Task: estimate the optB88-vdW result for an isolated sheet of HfSnS4 (remark: doubtful: it includes the strain energy of another functional's geometry).
Answer: energy of formation -1.07 eV/atom

Task: estimate the PBEsol result for Ta2HfTiO8 (Immm, no. 71).
Answer: energy of formation -3.04 eV/atom

Q: What does PBEsol give for HfWTiN3 (Imm2, no. 44)?
A: The energy of formation is -1.35 eV/atom.

Q: What does PBEsol give for Al2GeSiO7 (Cm, no. 8)?
A: The energy of formation is -2.64 eV/atom.